We ran PBE on a F_i (q = 0) center in Li3Cl2Br (P3m1, no. 156) (36-atom cell, from the pure elements) and found that its defect formation enthalpy ΔH_f is -1.50 eV.